PBEsol ΔSCF on r²SCAN+rVV10 geometries gives a surface Hf atom (bonded to 6 O, and to O of the adsorbate; 1.2 Å below the adsorbate-free surface's top heavy atom) beside intact adsorbed CoCp(CO)2 on pristine monoclinic HfO2(001) (coverage 0.95 per nm²) (remark: its lab check passed, but had no case like this; the surface is metastable, as it has a lower form; its calibration, in a metal, may not carry over; a bond of the surface opens; less sure, as electrons probably drifted into a level that the hole pulls down; less sure for a transition metal in a compound) a Hf 4f7/2 BE (vs. E_vac of the adsorbate-free surface, one-point calibration to experiment) of 21.66 eV. PBEsol ΔSCF on r²SCAN+rVV10 geometries predicts that a Hf atom (in C8H26HfN4; bonded to 4 N, and to 2 O of the surface) of reacted Hf(NMe2)4 (turned into C8H26HfN4 (with H2 from the slab, on O)) on hydroxylated β-Ga2O3(010), with 5.8 terminal OH and 5.8 bridging OH per nm² (coverage 0.73 per nm²) (remark: its lab check passed, but had no case like this; its calibration, in a metal, may not carry over; other products may be lower; less sure for a transition metal in a compound) has a Hf 4f7/2 BE (vs. E_vac of the adsorbate-free surface, one-point calibration to experiment) of 21.01 eV. r²SCAN ΔSCF on r²SCAN+rVV10 geometries predicts that a Hf atom (in C6H17HfN2S; bonded to 2 N and S, and to 2 O of the surface) of the adsorbed product of the step O-Hf(NEtMe)3* + H2S → O-Hf(NEtMe)2(SH)* + HNEtMe (earlier: Hf(NEtMe)4 binds at O-H and loses NEtMe as HNEtMe) on α-cristobalite SiO2(101) slab with single (Q3) silanols at a coverage of 4.9 nm⁻² (coverage 0.61 per nm²) (remark: its lab check passed, but had no case like this; its calibration, in a metal, may not carry over; the product may have lower forms; less sure for a transition metal in a compound) has a Hf 4f7/2 BE (vs. E_vac of the adsorbate-free surface, one-point calibration to experiment) of 21.04 eV. HSE06 ΔSCF on r²SCAN+rVV10 geometries gives a Hf atom (in C6H16HfN2; bonded to 2 N, and to 3 O of the surface) of the adsorbed product of the step O-H* + O-Hf(NEtMe)3* → (O)2Hf(NEtMe)2* + HNEtMe (earlier: Hf(NEtMe)4 binds at O-H and loses NEtMe as HNEtMe) on a-InGaZnO4 with OH coverage of 6.9 nm⁻² (coverage 0.86 per nm²) (remark: its lab check passed, but had no case like this; one small patch, and a learned potential made the glass; the surface is metastable, as it has a lower form; its calibration, in a metal, may not carry over; the product may have lower forms; less sure for a transition metal in a compound) a Hf 4f7/2 BE (vs. E_vac of the adsorbate-free surface, one-point calibration to experiment) of 20.71 eV. PBEsol ΔSCF on r²SCAN+rVV10 geometries gives a Hf atom (bonded to 3 N and C, and to 3 N of the surface) of intact adsorbed HfCp(NMe2)3 on bare β-Si3N4(0001) (coverage 0.67 per nm²) (remark: its lab check passed, but had no case like this; the surface is metastable, as it has a lower form; partly dissociated, with a bond stretched by over 18%; its calibration, in a metal, may not carry over; at best metastable, as a reacted form is lower; less sure, as electrons probably drifted into a level that the hole pulls down; less sure for a transition metal in a compound) a Hf 4f7/2 BE (vs. E_vac of the adsorbate-free surface, one-point calibration to experiment) of 21.86 eV.